Calculated properties

amorphous InGaZnO<sub>4</sub> cooled from the melt at 270 K/ps, O atom (bonded to 1 In, 1 Ga and 2 Zn; 3.02 Å from the defect) at interstitial H (charge +1; as a hydroxyl; nearest metals Zn at 2.5 Å, Zn at 2.5 Å, In at 2.7 Å, Ga at 3.0 Å and Ga at 3.0 Å) by LAK on r²SCAN geometries (remark: such values missed their lab check; a learned potential made the glass) → quadrupole coupling C_Q of ¹⁷O 2.41 MHz
amorphous Ga-Zn mixed oxide with a molar Ga-to-Zn ratio of 1:1, O atom (bonded to 2 Ga and 2 Zn; 3.84 Å from the defect) at interstitial H (charge +1; as a hydroxyl; nearest metals Ga at 2.2 Å, Zn at 2.4 Å, Zn at 2.5 Å, Zn at 2.6 Å and Ga at 2.7 Å) by HSE06 on r²SCAN geometries (remark: such values missed their lab check; a learned potential made the glass) → quadrupole coupling C_Q of ¹⁷O 2.33 MHz
amorphous In-Ga mixed oxide with a molar In-to-Ga ratio of 3:1, O atom (bonded to 3 In; to 4 In without the defect; 2.69 Å from the defect) at an O vacancy holding one H (charge +1; as H on metal; the missing O was bonded to 3 In and 1 Ga; nearest metals In at 2.1 Å, In at 2.4 Å, In at 2.5 Å, Ga at 3.2 Å and Ga at 3.4 Å) by HSE06 on r²SCAN geometries (remark: such values missed their lab check; a learned potential made the glass; includes a lasting rearrangement of the glass) → quadrupole coupling C_Q of ¹⁷O 5.20 MHz
amorphous mixed oxide of indium, gallium and zinc in the atomic proportions 1:3:2, O atom (bonded to 2 Ga and 1 Zn; 2.68 Å from the defect) at an O vacancy holding one H (charge +1; as H on metal; the missing O was bonded to 1 In and 2 Ga; nearest metals Ga at 1.9 Å, Ga at 1.9 Å, In at 2.7 Å, Zn at 3.4 Å and In at 3.5 Å) by LAK on r²SCAN geometries (remark: such values missed their lab check; a learned potential made the glass) → quadrupole coupling C_Q of ¹⁷O 4.17 MHz
amorphous mixed oxide of indium, gallium and zinc in the atomic proportions 1:2:1, O atom (bonded to 2 In, 1 Ga and 1 Zn; 2.82 Å from the defect) at an O vacancy holding one H (charge +1; as H on metal; the missing O was bonded to 1 In, 2 Ga and 1 Zn; nearest metals Ga at 1.8 Å, In at 2.0 Å, Ga at 2.5 Å, Zn at 2.6 Å and Ga at 3.7 Å) by LAK on r²SCAN geometries (remark: such values missed their lab check; a learned potential made the glass; the sign means little, as η is near 1) → quadrupole coupling C_Q of ¹⁷O 3.56 MHz
amorphous In-Ga-Zn oxide (In:Ga:Zn = 2:1:1), O atom (of a hydroxyl; neighbours Zn at 1.99 Å (which has 4 O), In at 2.23 Å (6 O), In at 2.35 Å (7 O); H at 0.969 Å; 0.97 Å from the defect) at interstitial H (charge -1; as a hydroxyl; nearest metals Zn at 2.3 Å, In at 2.6 Å, In at 2.7 Å, In at 3.0 Å and In at 3.0 Å) by LAK on r²SCAN geometries (remark: such values missed their lab check; a learned potential made the glass; it may ionize in a larger cell; metals trap two of the electrons, and in HSE06 such forms are almost never as stable as charge +1) → quadrupole coupling C_Q of ¹⁷O -7.27 MHz, field-gradient asymmetry η 0.38
non-crystalline Ga<sub>2</sub>O<sub>3</sub>, O atom (bonded to 3 Ga at 1.85 to 1.99 Å) (the lower in coupling of 2 such), defect-free, quenched sample 3 by HSE06 on r²SCAN geometries (remark: such values missed their lab check; a learned potential made the glass; the sign means little, as η is near 1) → quadrupole coupling C_Q of ¹⁷O -5.02 MHz
amorphous mixed oxide of indium, gallium and zinc in the atomic proportions 3:1:1, O atom (bonded to 3 In and 1 Zn; 2.56 Å from the defect) at interstitial H (charge -1; as a hydroxyl; nearest metals In at 2.5 Å, Zn at 2.7 Å, In at 2.7 Å, In at 2.8 Å and In at 3.1 Å) by DFT-r2SCAN (remark: such values missed their lab check; a learned potential made the glass; it may ionize in a larger cell; metals trap two of the electrons, and in HSE06 such forms are almost never as stable as charge +1; includes a lasting rearrangement of the glass) → quadrupole coupling C_Q of ¹⁷O 2.10 MHz, field-gradient asymmetry η 0.81
amorphous mixed oxide of indium, gallium and zinc in the atomic proportions 5:1:6, O atom (bonded to 1 In and 3 Zn; to 2 In and 2 Zn without the defect; 3.14 Å from the defect) at an O vacancy holding one H (charge -1; as H on metal; the missing O was bonded to 2 In and 2 Zn; nearest metals In at 1.6 Å, In at 1.9 Å, In at 2.5 Å, Zn at 2.5 Å and Zn at 2.8 Å) by DFT-r2SCAN (remark: such values missed their lab check; a learned potential made the glass; it may ionize in a larger cell; metals trap two of the electrons, and in HSE06 such forms are almost never as stable as charge +1; includes a lasting rearrangement of the glass) → quadrupole coupling C_Q of ¹⁷O -1.72 MHz, field-gradient asymmetry η 0.69
amorphous mixed oxide of indium, gallium and zinc in the atomic proportions 4:2:3, O atom (bonded to 2 In and 2 Zn; 2.80 Å from the defect) at an O vacancy (charge 0; the missing O was bonded to 1 In, 1 Ga and 1 Zn; nearest metals In at 1.4 Å, Zn at 1.9 Å, Zn at 2.7 Å, Ga at 3.1 Å and In at 3.4 Å) by HSE06 on r²SCAN geometries (remark: such values missed their lab check; a learned potential made the glass) → quadrupole coupling C_Q of ¹⁷O 2.52 MHz
amorphous mixed oxide of indium, gallium and zinc in the atomic proportions 3:1:2, O atom (bonded to 2 In and 2 Zn at 1.93 to 2.14 Å), defect-free, quenched sample 5 by r²SCAN with semicore states (remark: such values missed their lab check; a learned potential made the glass) → quadrupole coupling C_Q of ¹⁷O 2.16 MHz
amorphous mixed oxide of indium, gallium and zinc in the atomic proportions 1:1:2, O atom (bonded to 1 Ga and 2 Zn at 1.75 to 1.94 Å), defect-free, quenched sample 6 by r²SCAN with semicore states (remark: such values missed their lab check; a learned potential made the glass) → quadrupole coupling C_Q of ¹⁷O 6.12 MHz
amorphous In-Zn mixed oxide with a molar In-to-Zn ratio of 1:3, O atom (bonded to 1 In and 3 Zn at 1.98 to 2.14 Å), defect-free, quenched sample 4 by r²SCAN with semicore states (remark: such values missed their lab check; a learned potential made the glass) → quadrupole coupling C_Q of ¹⁷O -2.41 MHz
amorphous mixed oxide of indium, gallium and zinc in the atomic proportions 5:1:3, O atom (bonded to 2 In and 1 Ga at 1.83 to 2.20 Å), defect-free, quenched sample 1 by LAK on r²SCAN geometries (remark: such values missed their lab check; a learned potential made the glass) → quadrupole coupling C_Q of ¹⁷O 4.13 MHz
amorphous mixed oxide of indium, gallium and zinc in the atomic proportions 2:3:1, O atom (bonded to 1 In, 2 Ga and 1 Zn; 2.69 Å from the defect) at an O vacancy holding one H (charge +1; as H on metal; the missing O was bonded to 1 In and 2 Ga; nearest metals Ga at 1.7 Å, In at 2.0 Å, Ga at 2.8 Å, Ga at 2.9 Å and Ga at 3.3 Å) by LAK on r²SCAN geometries (remark: such values missed their lab check; a learned potential made the glass) → quadrupole coupling C_Q of ¹⁷O 3.16 MHz
amorphous In-Ga oxide (In:Ga = 1:1), O atom (bonded to 1 In and 2 Ga; to 1 In and 3 Ga without the defect; 1.81 Å from the defect) at interstitial H (charge -1; as a hydroxyl; nearest metals In at 2.4 Å, Ga at 2.5 Å, In at 2.5 Å, In at 2.7 Å and Ga at 3.0 Å) by DFT-r2SCAN (remark: such values missed their lab check; a learned potential made the glass; metals trap two of the electrons, and in HSE06 such forms are almost never as stable as charge +1; includes a lasting rearrangement of the glass) → quadrupole coupling C_Q of ¹⁷O -5.72 MHz, field-gradient asymmetry η 0.29
amorphous In-Ga-Zn oxide (In:Ga:Zn = 2:1:2), O atom (bonded to 1 In and 3 Zn; 3.65 Å from the defect) at an O vacancy (charge +2; the missing O was bonded to 2 In and 2 Zn; nearest metals In at 2.4 Å, Zn at 2.7 Å, In at 2.8 Å, Zn at 3.2 Å and In at 3.6 Å) by LAK on r²SCAN geometries (remark: such values missed their lab check; a learned potential made the glass; includes a lasting rearrangement of the glass) → quadrupole coupling C_Q of ¹⁷O 2.61 MHz
amorphous mixed oxide of indium, gallium and zinc in the atomic proportions 1:1:4, O atom (bonded to 1 In, 1 Ga and 1 Zn at 1.79 to 2.09 Å), defect-free, quenched sample 4 by HSE06 on r²SCAN geometries (remark: such values missed their lab check; a learned potential made the glass) → quadrupole coupling C_Q of ¹⁷O 4.48 MHz
amorphous In-Ga-Zn oxide (In:Ga:Zn = 2:2:1), O atom (bonded to 1 In and 2 Ga; 3.22 Å from the defect) at interstitial H (charge +1; as a hydroxyl; nearest metals Ga at 2.3 Å, Zn at 2.5 Å, Zn at 2.9 Å, In at 3.0 Å and In at 3.1 Å) by HSE06 on r²SCAN geometries (remark: such values missed their lab check; a learned potential made the glass) → quadrupole coupling C_Q of ¹⁷O -4.19 MHz
amorphous mixed oxide of indium, gallium and zinc in the atomic proportions 10:1:1, O atom (bonded to 4 In at 2.17 to 2.30 Å), defect-free, quenched sample 2 by r²SCAN with semicore states (remark: such values missed their lab check; a learned potential made the glass) → quadrupole coupling C_Q of ¹⁷O 3.22 MHz
amorphous In-Zn mixed oxide with a molar In-to-Zn ratio of 5:1, O atom (bonded to 4 In; 3.32 Å from the defect) at an O vacancy (charge 0; the missing O was bonded to 4 In; nearest metals In at 2.0 Å, In at 2.1 Å, In at 2.3 Å, In at 2.4 Å and In at 3.5 Å) by HSE06 on r²SCAN geometries (remark: such values missed their lab check; a learned potential made the glass; it may ionize in a larger cell) → quadrupole coupling C_Q of ¹⁷O 3.02 MHz